GGA-PBEsol gives rhombohedral NbTaK2O6 (space group R3m, No. 160) (1 + 1 superlattice) a volume of 12.7 Å3/atom.

r2SCAN meta-GGA predicts that SrMg2SnGe (space group I4mm) (3 + 3 superlattice) has a formation enthalpy of -0.51 eV per atom.

GGA-PBEsol predicts that SnGeSi6 (space group I-4) (3 + 3 superlattice) has a CBM effective mass of 0.28 m_0.

r2SCAN meta-GGA gives orthorhombic Cu2LaCaGe4 (space group Amm2, No. 38) a formation enthalpy of -0.56 eV per atom.

GGA-PBEsol gives MgZnS2 (space group P3m1) (1 + 1 superlattice) a hole conductivity effective mass (directional harmonic mean) of 0.513 m_0, an arithmetic mean of the Voigt and Reuss shear moduli of 23.25 GPa, an E_Hill of 62.50 GPa, a Poisson's ratio (Hill) of 0.344, a longitudinal sound speed in the polycrystalline material of 5.655 km s⁻¹ and a transverse elastic wave velocity in the polycrystal of 2.756 km s⁻¹.

GGA-PBEsol gives tetragonal Cu3BaSi (space group P4/nmm, No. 129) a volume of 18.3 Å3/atom.

HSE12s gives a 2D sheet of SrH2S2 (two layers, parallel, H over Sr) an electron affinity of 1.15 eV.

rMS-RPBEl predicts that monoclinic In2CaSrBaSb4 (space group Cm, No. 8) (1 + 1 superlattice) (remark: doubtful: it includes the strain energy of another functional's geometry) has a formation enthalpy of -0.70 eV per atom.

r2SCAN meta-GGA predicts that rock-salt MnO (space group Fm-3m) (remark: not the ground state) has a density of 5.340 g/cm³, an average nearest-neighbor distance of 2.226 Å, a unit cell dimension a of 4.452 Å and a Mn–neighbour distance averaged over the 6 closest atoms of 2.226 Å. In experiments on MnO (Fm-3m), the density is 5.39 g/cm³ (single crystal, 298 K) and a = 4.444 Å (rock salt).

BEEF-vdW predicts that cubic perovskite strontium metasilicate has a formation enthalpy of -2.75 eV per atom. In the lab, SrSiO3 (C2/c) shows a formation enthalpy of -1633.9 kJ/mol (298 K).

r2SCAN meta-GGA gives rhombohedral GaInHf4C2 (space group R-3m, No. 166) (1 + 1 superlattice) a formation enthalpy of -0.83 eV per atom.

HSE06 hybrid DFT gives tetragonal aluminum telluride (space group I41md, No. 109) a median energy of optical transitions of 5.634 eV.

MS1 predicts that Pb2CdHgS3Se (space group R3m) (1 + 1 superlattice) (remark: doubtful: it includes the strain energy of another functional's geometry) has a formation enthalpy of -0.33 eV per atom.

HSEsol gives a sheet of TaSe2 (two layers, parallel, Se over Se) a calculated band gap Eg of 0.00 eV.

PET-OMAD-S (machine-learned potential) gives orthorhombic ordered TaMo1.5W1.5 (space group Pmmn, No. 59) (2 + 2 superlattice) a formation enthalpy of -0.09 eV per atom.

GGA-PBEsol predicts that tetragonal TiScGe (space group P4/nmm, No. 129) has a formation enthalpy of -0.77 eV per atom.

GGA-PBEsol gives NbAl (space group P4/mmm) a volume of 16.4 Å3/atom.

MGGAC predicts that tetragonal Ni3CoSe2S2 (space group P-42m, No. 111) (2 + 2 superlattice) has a calculated band gap Eg of 0.00 eV.

GFN1-xTB (tight binding) predicts that rhombohedral tungsten disulfide (space group R-3m, No. 166) has an electronic density of states near the Fermi level (within about 0.4 eV) of 0.415 states/eV per atom.

MACE-MPA-0 (machine-learned potential) predicts that triclinic V2Co2Se3S3 (space group P-1, No. 2) (2 + 2 superlattice) has a formation enthalpy of -0.60 eV per atom.

SevenNet-0 (machine-learned potential) predicts that orthorhombic Fe2W2ScLa (space group Pmna, No. 53) (2 + 2 superlattice) (remark: doubtful: it relaxed to a cell whose proportions differ from the given one's by over 8%) has a volume of 18.0 Å3/atom.

SOGGA gives orthorhombic GaAlTe3 (space group Imm2, No. 44) (1 + 1 superlattice) a hole conductivity effective mass (directional harmonic mean) of 0.284 m_0 and a median energy of optical transitions of 4.177 eV.

WC gives orthorhombic Pt2NbTiSi2 (space group Pmc21, No. 26) (1 + 1 superlattice) (remark: doubtful: the average over energy may be far from the value at the Fermi level itself, and can even change the other way) an electronic density of states near the Fermi level (within about 0.4 eV) of 0.550 states/eV per atom.

GGA-PBEsol gives Sc2Ag2Cu2InGa (space group P-4m2) (1 + 1 superlattice) a bulk modulus of 108 GPa.